{"compound": "Cl-capped Ge(100)-(2×1) dimer surface, one Cl per dimer atom, after F substitution of 6.3 Cl per square nanometre", "system": "removal of one surface atom as GeF2(g), periodic surface cell, 1.28 nm² in area", "method": "r2SCAN+rVV10", "remark": "not checked against measurements; an upper bound", "removal energy at the easiest site found, with any ligands taken from the surface [eV]": 2.93}